Calculated properties

r2SCAN meta-GGA gives an O atom (bonded to 2 In and 1 Ga at 1.85 to 2.17 Å) in low-density amorphous InGaZnO4 (4.75 g/cm³) (quenched structure 5, no defects) (remark: such values missed their lab check; a learned potential made the glass) a quadrupole coupling C_Q of ¹⁷O of -3.91 MHz and a field-gradient asymmetry η of 0.56.